Computed values

Formula & Symmetry & Case & Theory & Remark & Result & experimental value \\
\hline
Cd2HgSeTe2 & I-4m2, tetragonal & - & PET-OMAD-S (machine-learned potential) & - & isotropic shear modulus μ (Hill approximation) 12.32 GPa; Young's modulus (Voigt–Reuss–Hill average) 33.76 GPa; C11 64.89 GPa; C12 26.72 GPa; C13 38.70 GPa; C33 50.78 GPa & - \\
HfNbCN & P3m1 & - & PET-OMAD-S (machine-learned potential) & - & isotropic shear modulus μ (Hill approximation) 146.7 GPa; Young's modulus (Voigt–Reuss–Hill average) 371.4 GPa; C11 486.0 GPa; C12 175.2 GPa; C13 132.3 GPa; C33 529.4 GPa & - \\
NbSi4C5 & P3m1 & - & PET-OMAD-S (machine-learned potential) & - & isotropic shear modulus μ (Hill approximation) 63.83 GPa; Young's modulus (Voigt–Reuss–Hill average) 173.5 GPa; C11 392.7 GPa; C12 87.13 GPa; C13 116.5 GPa; C33 428.4 GPa & - \\
CaTiAsBr & Pmm2, orthorhombic & - & PET-OMat-S (machine-learned potential) & - & isotropic shear modulus μ (Hill approximation) 20.52 GPa; Young's modulus (Voigt–Reuss–Hill average) 53.22 GPa; Hill-averaged Poisson ratio 0.297; polycrystalline longitudinal sound velocity 4.114 km/s; polycrystalline shear wave velocity 2.212 km/s; θ_D from the mean sound velocity 254.8 K & - \\
ZrSi4C5 & I-4, tetragonal & - & SevenNet-l3i5 (machine-learned potential) & - & isotropic shear modulus μ (Hill approximation) 88.80 GPa; Young's modulus (Voigt–Reuss–Hill average) 230.0 GPa; C11 285.0 GPa; C12 126.8 GPa; C13 149.8 GPa; C33 260.8 GPa & - \\
GeSi7 & P-4m2, tetragonal & - & DFT (PBEsol) & - & isotropic shear modulus μ (Hill approximation) 59.95 GPa; Young's modulus (Voigt–Reuss–Hill average) 147.4 GPa; C11 178.4 GPa; C12 33.95 GPa; C13 60.26 GPa & - \\
cubic perovskite SrTaO3 & Pm-3m & - & MACE-MPA-0 (machine-learned potential) & - & isotropic shear modulus μ (Hill approximation) 71.36 GPa; Young's modulus (Voigt–Reuss–Hill average) 189.4 GPa; C11 348.5 GPa; C12 99.89 GPa; C44 48.35 GPa; Hill-averaged Poisson ratio 0.327 & - \\
2H-SiGe & - & - & DFT-LDA & - & isotropic shear modulus μ (Hill approximation) 62.11 GPa; Young's modulus (Voigt–Reuss–Hill average) 150.2 GPa & - \\
Cs2NaGaF6 & Fm-3m & - & PET-OMAD-S (machine-learned potential) & - & isotropic shear modulus μ (Hill approximation) 20.22 GPa; Young's modulus (Voigt–Reuss–Hill average) 51.83 GPa; C11 58.73 GPa; C12 29.95 GPa; C44 25.40 GPa; Hill-averaged Poisson ratio 0.282 & - \\
gallium telluride Ga3Te4 & Fd-3m, cubic & - & PET-MAD-S 1.6 (machine-learned potential) & - & isotropic shear modulus μ (Hill approximation) 13.24 GPa; Young's modulus (Voigt–Reuss–Hill average) 36.22 GPa; C11 52.32 GPa; C12 42.67 GPa; C44 25.27 GPa; Hill-averaged Poisson ratio 0.368 & - \\
hafnium zirconium tungsten nitride Hf2ZrWN4 & Cmmm, orthorhombic & - & PET-OMat-S (machine-learned potential) & - & isotropic shear modulus μ (Hill approximation) 103.0 GPa; Young's modulus (Voigt–Reuss–Hill average) 275.4 GPa; Hill-averaged Poisson ratio 0.337; polycrystalline longitudinal sound velocity 5.774 km/s; polycrystalline shear wave velocity 2.863 km/s; θ_D from the mean sound velocity 425.5 K & - \\
Mg2Hg4S3Se3 & P3m1, trigonal & - & PET-MAD-S 1.6 (machine-learned potential) & - & isotropic shear modulus μ (Hill approximation) 14.93 GPa; Young's modulus (Voigt–Reuss–Hill average) 40.74 GPa; C11 70.60 GPa; C12 43.41 GPa; C13 34.85 GPa; C33 84.35 GPa & - \\
indium(III) nitride (InN) & F-43m, cubic & - & rev-vdW-DF2 & - & isotropic shear modulus μ (Hill approximation) 48.98 GPa; Young's modulus (Voigt–Reuss–Hill average) 129.7 GPa; energy difference ΔE with respect to the wurtzite phase 8.70 meV atom⁻¹; Hill-averaged Poisson ratio 0.324; theoretical Vickers hardness (H_v, empirical model) 7.396 GPa; polycrystalline longitudinal sound velocity 5.339 km/s & InN (wurtzite, P63mc): Knoop hardness = 1140 kgf/mm² \\
GaB3SbAs3 & R3m, rhombohedral & - & PET-OMat-S (machine-learned potential) & - & isotropic shear modulus μ (Hill approximation) 67.83 GPa; Young's modulus (Voigt–Reuss–Hill average) 164.3 GPa; C11 199.7 GPa; C12 54.12 GPa; C13 38.65 GPa; C33 192.8 GPa & - \\
WZ gallium(III) arsenide & - & - & GFN1-xTB (tight binding) & - & isotropic shear modulus μ (Hill approximation) 28.91 GPa; Young's modulus (Voigt–Reuss–Hill average) 73.67 GPa; C11 96.61 GPa; C12 36.65 GPa; C13 26.46 GPa; C33 117.3 GPa & GaAs (F-43m): Young's modulus = 117 GPa; GaAs (zincblende, F-43m): shear modulus = 48.8 GPa (isotropic polycrystal average) \\
body-centered cubic strontium & - & - & PET-OMAD-S (machine-learned potential) & - & isotropic shear modulus μ (Hill approximation) 8.05 GPa; Young's modulus (Voigt–Reuss–Hill average) 19.62 GPa; ΔE vs. FCC 5.16 meV atom⁻¹; Hill-averaged Poisson ratio 0.218 & Sr (Fm-3m): shear modulus = 6.03 GPa, Poisson's ratio = 0.284; Sr (fcc, Fm-3m): Young's modulus = 15.7 GPa (300 K, annealed) \\
rock-salt ZrC & Fm-3m & - & DFT (PBEsol) & doubtful & isotropic shear modulus μ (Hill approximation) 169.8 GPa; Young's modulus (Voigt–Reuss–Hill average) 411.0 GPa; C11 498.2 GPa; Hill-averaged Poisson ratio 0.211; polycrystalline longitudinal sound velocity 8.297 km/s; polycrystalline shear wave velocity 5.024 km/s & shear modulus = 172 GPa (single crystal, 298 K, carbon-deficient, C/Zr 0.89-0.94), Young's modulus = 400 GPa (B1), C11 = 472 GPa (cubic, single crystal, 298 K), Poisson's ratio = 0.19 (cubic), longitudinal speed of sound = 8.24 km/s (298 K) \\
vanadium iron nickel sulfide V2FeNiS2 & Pm, monoclinic & - & PET-OMat-S (machine-learned potential) & - & isotropic shear modulus μ (Hill approximation) 57.07 GPa; Young's modulus (Voigt–Reuss–Hill average) 151.0 GPa; Hill-averaged Poisson ratio 0.323; polycrystalline longitudinal sound velocity 5.993 km/s; polycrystalline shear wave velocity 3.063 km/s; θ_D from the mean sound velocity 437.1 K & - \\
intermetallic Ag3Cu3Al2 & Pmm2, orthorhombic & - & PET-OMat-S (machine-learned potential) & - & isotropic shear modulus μ (Hill approximation) 24.96 GPa; Young's modulus (Voigt–Reuss–Hill average) 69.62 GPa; Hill-averaged Poisson ratio 0.395; polycrystalline longitudinal sound velocity 4.251 km/s; polycrystalline shear wave velocity 1.772 km/s; θ_D from the mean sound velocity 242.8 K & - \\
Ca3CSe & Pm-3m & - & PBEsol+D3(BJ) & doubtful & isotropic shear modulus μ (Hill approximation) 41.78 GPa; Young's modulus (Voigt–Reuss–Hill average) 98.44 GPa; C11 123.6 GPa; C12 14.65 GPa; C44 34.95 GPa; Hill-averaged Poisson ratio 0.178 & - \\
Si3C2Ge & P3m1 & - & PET-OMAD-S (machine-learned potential) & - & isotropic shear modulus μ (Hill approximation) 51.66 GPa; Young's modulus (Voigt–Reuss–Hill average) 138.1 GPa; C11 219.5 GPa; C12 84.50 GPa; C13 114.5 GPa; C33 205.7 GPa & - \\
Heusler MnCu2In & - & - & MACE-MPA-0 (machine-learned potential) & - & isotropic shear modulus μ (Hill approximation) 37.02 GPa; Young's modulus (Voigt–Reuss–Hill average) 99.91 GPa; C11 127.8 GPa; C12 101.8 GPa; C44 72.07 GPa; Hill-averaged Poisson ratio 0.349 & - \\
MgZnAs2O7 & C2 & C2 order with 33% unlike pairs & SevenNet-0+D3(BJ) (machine-learned potential) & - & isotropic shear modulus μ (Hill approximation) 41.79 GPa; Young's modulus (Voigt–Reuss–Hill average) 111.4 GPa; highest Γ-point phonon frequency of the simulation cell 903.9 cm-1; Hill-averaged Poisson ratio 0.333; polycrystalline longitudinal sound velocity 6.146 km/s; polycrystalline shear wave velocity 3.076 km/s & - \\
RbKNb2O6 & P4/mmm & - & SevenNet-l3i5 (machine-learned potential) & - & isotropic shear modulus μ (Hill approximation) 104.9 GPa; Young's modulus (Voigt–Reuss–Hill average) 261.7 GPa; C11 305.8 GPa; C12 138.6 GPa; C13 73.39 GPa; C33 370.2 GPa & - \\